Simulation summary

C₁₆H₁₃Cl (P1̄) by r²SCAN+rVV10 => splitting of the top two valence bands 0.03 eV
Si₂Te₃ (silicon telluride) (P3̄1m) by r²SCAN+rVV10 => intraband plasma frequency 2.54 eV, rms electron group velocity at EF 3.95 ×10⁵ m/s, interconnect figure of merit ρλ 36.9 ×10⁻¹⁶ Ω m², ħω_p,min 1.86 eV, largest principal plasma frequency 2.82 eV, ρλ along the most favorable axis 32.6 ×10⁻¹⁶ Ω m²
In₅Li₂ (P4/mbm) by r2SCAN => width of the photon-energy range with hyperbolic dispersion 0.00 eV, mean interband ε″ (800–2500 nm) 71
CNS₃BrAsF₆ (P1̄) by r²SCAN+rVV10 => effective mass of holes at 2° to the a-axis 4.0 m0, mh* at 13° from [11̄1̄] 22 m0
usovite-type V₂CuCaBa₂F₁₄ by r²SCAN+U => net magnetic moment μ 0.1 μ_B/atom
RhPt₂ZnO₆ (Cmmm) by r2SCAN => mean Bader effective charge QB of Zn 1.36 e, mean Bader effective charge QB of Pt 1.60 e, mean Bader effective charge QB of Rh 1.06 e, mean Bader effective charge QB of O -0.94 e
FeMnGe (P3̄m1) by r²SCAN + SOC => net spin magnetization 0.50 T
Ag₅Mg₄La (P4/mmm) by r2SCAN => cell volume per atom 20 Å³/atom